According to PET-OMat-S (machine-learned potential), orthorhombic RuW (space group Imma) has an energy of formation of 0.2 eV per atom.

At the r²SCAN level, monoclinic ordered Si2.5Ge0.5N4 (space group Cc) (remark: doubtful: it includes the strain energy of another functional's geometry) shows an energy of formation of -1.1 eV per atom.

At the r²SCAN level, monoclinic Al3Co2Ni3 (space group Pm) shows an energy of formation of -0.4 eV per atom.

According to r2SCAN+D3(BJ)-ATM+SOC, orthorhombic Ag4La3Pd4 (space group Immm) (remark: doubtful: it includes the strain energy of another functional's geometry) has an energy of formation of -0.5 eV per atom.

At the r²SCAN level, tetragonal CoSiSm (space group P4/nmm) (remark: doubtful: it includes the strain energy of another functional's geometry) shows an energy of formation of -0.6 eV per atom.

According to WC, orthorhombic O6PdTa2 (space group Cmmm) (remark: doubtful: it includes the strain energy of another functional's geometry) has an energy of formation of -2.3 eV per atom.

At the TM level, orthorhombic Ga2Mg5Sr (space group Immm) (remark: doubtful: it includes the strain energy of another functional's geometry) shows an energy of formation of -0.2 eV per atom.

According to HSE06, monoclinic La6O6PSb (space group Cm) has an energy of formation of -3.0 eV per atom.